Computed values

ZrSSe, freestanding sheet | PBEsol+SOC | ionization potential (IP) 5.70 eV
trigonal InGaAs2 [P3m1] | DFT (PBEsol) | bulk modulus B 60 GPa